First-principles data

orthorhombic VMo2TiTe8 [Pmm2] / BEEF-vdW / density of states within about 0.4 eV of the Fermi level 0.642 states/eV per atom / spin polarisation near the Fermi level -8.05 % / largest spin moment on one atom 0.748 μB
Mn5Ga2Pb [I-4m2] / PBEsol (remark: not the ground state) / density of states within about 0.4 eV of the Fermi level 1.008 states/eV per atom / largest spin moment on one atom 2.983 μB
cubic AgRh2Ge [Pm-3m] / PBEsol / density of states within about 0.4 eV of the Fermi level 0.558 states/eV per atom / shear modulus (Hill average) 52.35 GPa / Young's modulus (Hill average) 144.2 GPa / highest zone-centre vibration of the computed cell 270.9 cm⁻¹ / energy relative to the Fm-3m order -36.73 meV/atom / Poisson's ratio (Hill average) 0.377
In5GaAlSb7 [R3m], on the lattice of In5GaAlAs7 / PBEsol / density of states within about 0.4 eV of the Fermi level 0.442 states/eV per atom
monoclinic HfY5N6 [C2/m], at 15 GPa / r2SCAN / density of states within about 0.4 eV of the Fermi level 0.113 states/eV per atom
tetragonal CdPt2Cr [P4/mmm] / HSE06 / density of states within about 0.4 eV of the Fermi level 0.507 states/eV per atom / largest spin moment on one atom 3.392 μB
trigonal Sn4Ni [P3121] / optB88-vdW / density of states within about 0.4 eV of the Fermi level 0.446 states/eV per atom
orthorhombic Ag3Ni3Sc5Mg [Imm2] / HSE06 / density of states within about 0.4 eV of the Fermi level 0.521 states/eV per atom
cubic Fe15Pt [Pm-3m], +1% uniaxial strain along [001], other dimensions held / r2SCAN / density of states within about 0.4 eV of the Fermi level 0.612 states/eV per atom / spin polarisation near the Fermi level -46.47 % / largest spin moment on one atom 2.718 μB
tetragonal Ni9CoFeMn [P4mm] / r2SCAN / density of states within about 0.4 eV of the Fermi level 0.713 states/eV per atom / spin polarisation near the Fermi level -59.01 % / largest spin moment on one atom 3.606 μB
tetragonal ordered Hf0.25Ti0.25Zr0.5TaGe [P4mm], +1% uniaxial strain along [100] / PBEsol / density of states within about 0.4 eV of the Fermi level 0.530 states/eV per atom / energy relative to the unstrained cell 0.385 meV/atom / uniaxial stress, positive in tension 0.607 GPa
trigonal ordered SnW0.5Mo0.5Se4 [P3m1], on the lattice of Sn2WMoS8 / r²SCAN+rVV10 / density of states within about 0.4 eV of the Fermi level 0.236 states/eV per atom
triclinic Ni4Pt7 [P-1] / r2SCAN (remark: doubtful: the average over energy may be far from the value at the Fermi level itself, and can even change the other way) / density of states within about 0.4 eV of the Fermi level 0.972 states/eV per atom
monoclinic Cu3NiCo [Cm], +3.6% shear strain between [001] and [010] / r2SCAN / density of states within about 0.4 eV of the Fermi level 0.567 states/eV per atom / spin polarisation near the Fermi level -49.26 % / largest spin moment on one atom 1.966 μB
monoclinic CoU2S5 [C2/c] / PBEsol / density of states within about 0.4 eV of the Fermi level 1.444 states/eV per atom / spin polarisation near the Fermi level 61.48 % / largest spin moment on one atom 1.490 μB
cubic AgNaF3 [Pm-3m] / PBEsol / density of states within about 0.4 eV of the Fermi level 0.255 states/eV per atom / shear modulus (Hill average) 12.72 GPa / Young's modulus (Hill average) 35.97 GPa / highest zone-centre vibration of the computed cell 488.3 cm⁻¹ / Poisson's ratio (Hill average) 0.414 / longitudinal speed of sound in a polycrystal 4.647 km/s